- tetragonal ScNbCo2Bi2 intermetallic (I-42d, #122): hybrid DFT (HSE06) calculated band-gap energy 1.36 eV